## Fe2IrCo2NiGa2 (P-4m2), Cu substituting for Ni, 1 in 4
r2SCAN meta-GGA results
remark: doubtful
total magnetic moment per cell: 40.4 μ_B

## Ga3In3SeTe5 (#8)
DFT-LDA results
directionally averaged hole effective mass (harmonic mean): 0.323 m₀

## Pt5Zn (P4/mmm), (110) surface, 9.7 Å film
optB88-vdW results
remark: doubtful
D(E) averaged from about 0.2 eV below to about 0.2 eV above E_F: 1.229 states/eV per atom

## MgOSc2 (#160)
r²SCAN+D3(BJ) results
E_f: -1.59 eV atom⁻¹

## HgO2Zn (#166), (11-20) surface plane, 8.0 Å film
DFT-LDA results
CBM depth below vacuum: 4.85 eV

## AlC2MoTi2 (#186), V_Al^{0} defect, 48-atom cell
r2SCAN meta-GGA results
D(E) averaged from about 0.4 eV below to about 0.4 eV above E_F: 0.411 states/eV per atom

## In5RbS8 (#12), Se_S defect (site 4 of 4), 1 in 16
DFT (PBEsol) results
substitution energy: 0.26 eV

## Cd3Hg5Te8 (#8), H_i^{0} defect, 32-atom cell, from the pure elements
HSE06 hybrid DFT results
remark: doubtful: it includes the strain energy of another functional's geometry
energy of formation: 1.58 eV

## Rh2ScZr (#225)
r2SCAN meta-GGA results
D(E) averaged from about 0.2 eV below to about 0.2 eV above E_F: 0.751 states/eV per atom
average Fermi velocity: 4.418 10⁵ m/s

## CuHf3 (#123), (110) surface plane, 4.4 Å film
rev-vdW-DF2 results
E_vac − E_F: 4.09 eV

## GeK2MgSe4 (#121)
HSE06 hybrid DFT results
a-axis lattice constant: 8.116 Å
lattice constant c: 6.691 Å
density: 3.700 g cm⁻³
mean distance to the closest neighbouring atom: 2.647 Å
shortest interatomic distance: 2.375 Å

## LiInSe2 (R-3m), (11-20) surface, 11.7 Å film
DFT (PBEsol) results
CBM depth below vacuum: 4.22 eV

## Sn2SSe3 (Pmn21)
HSE06+D3 results
atomic volume: 26.0 Å³ per atom

## WRh3 (I4/mmm), (100) surface, 9.5 Å film
r²SCAN+SOC results
D(E) averaged from about 0.2 eV below to about 0.2 eV above E_F: 0.837 states/eV per atom

## CdS2Zn (#26), (110) surface plane, 6.8 Å film
HSE06 hybrid DFT results
calculated energy gap: 2.95 eV

## HfTaNb6 (Amm2), Mn substituting for Ta, 16.7% Mn
HSE06 hybrid DFT results
D(E) averaged from about 0.4 eV below to about 0.4 eV above E_F: 1.000 states/eV per atom

## NiSi3Sr (#107), (100) surface plane, 8.3 Å film
MGGAC results
E_vac − E_F: 3.83 eV

## FSeTl3 (#11), (010) surface plane, 8.5 Å film
r2SCAN meta-GGA results
IP: 4.53 eV

## RuIr (Pmma), (001) surface, 18.8 Å film
DFT-LDA results
remark: doubtful
D(E) averaged from about 0.2 eV below to about 0.2 eV above E_F: 1.095 states/eV per atom

## AgZnInSe3 (Cm), (010) surface, 4.1 Å film
DFT (PBEsol) results
IP: 5.46 eV

## MoPt8 (#139)
MEAM (force field) results
atomic volume: 14.9 Å³ per atom

## CN2Nb3 (#71), (001) surface plane, 9.4 Å film
PET-OMat-S (machine-learned potential) results
surface formation energy: 1.61 J m⁻²

## BiSb3S2Te4 (Pm), sheet, 1 layer
HSE06+D3 results
calculated energy gap: 1.22 eV

## Al3Nb2Ru6Ti (#71), (001) surface plane, 12.9 Å film
r2SCAN meta-GGA results
mean distance to the closest neighbouring atom: 2.596 Å
extent of the slab's atomic coordinates along the surface normal: 10.89 Å
shortest interatomic distance: 2.526 Å